DFT results

DFT (PBEsol) run on GeSiO4 (I41md) finished: theoretical min. direct gap = 3.015 eV
DFT (PBEsol) run on ScNaF4 (scandium sodium fluoride) (P4/mmm) (remark: doubtful) finished: hole effective mass (harmonic mean over directions) = 2.202 m₀
r2SCANh run on rock-salt lanthanum nitride finished: theoretical min. direct gap = 0.783 eV
DFT (PBEsol) run on In5AsSb4 (I-4) finished: volume = 33.2 Å³ per atom